{"formula": "ordered Ge0.5Si2.5N4", "sg": "Pm", "case": "+0.8% biaxial strain in the (001) plane", "xc": "GFN1-xTB (tight binding)", "strain energy per atom [meV/atom]": 1.498, "half-trace of the in-plane stress tensor (compression negative) [GPa]": 2.550}
{"formula": "rhombohedral elemental antimony", "case": "+1.2% biaxial strain in the (0001) plane", "xc": "PET-OMat-S (machine-learned potential)", "strain energy per atom [meV/atom]": 2.453, "half-trace of the in-plane stress tensor (compression negative) [GPa]": 1.018}
{"formula": "BaW6O18", "sg": "P6mm", "case": "-3% biaxial strain in the (0001) plane", "xc": "PBEsol", "remark": "doubtful", "strain energy per atom [meV/atom]": 39.66}
{"formula": "berlinite aluminium orthophosphate", "case": "+4.5% shear strain between [0001] and [11-20]", "xc": "PBE", "strain energy per atom [meV/atom]": 3.488, "shearing stress [GPa]": 1.760}
{"formula": "W5Mo2", "sg": "Fmmm", "case": "-1.5% biaxial strain in the (001) plane", "xc": "PET-OMat-S (machine-learned potential)", "strain energy per atom [meV/atom]": 11.35, "half-trace of the in-plane stress tensor (compression negative) [GPa]": -7.821}
{"formula": "h-boron nitride", "case": "-0.5% biaxial strain in the (0001) plane", "xc": "optB88-vdW", "strain energy per atom [meV/atom]": 1.503, "half-trace of the in-plane stress tensor (compression negative) [GPa]": -5.398}
{"formula": "WMo2N3", "sg": "P-6m2", "case": "-1% biaxial strain in the (11-20) plane", "xc": "PET-OMat-S (machine-learned potential)", "strain energy per atom [meV/atom]": 4.068, "half-trace of the in-plane stress tensor (compression negative) [GPa]": -6.666}
{"formula": "α-gallium sesquioxide", "sg": "R-3c", "case": "-0.8% biaxial strain in the (0001) plane", "xc": "GFN1-xTB (tight binding)", "strain energy per atom [meV/atom]": 1.269, "half-trace of the in-plane stress tensor (compression negative) [GPa]": -2.460}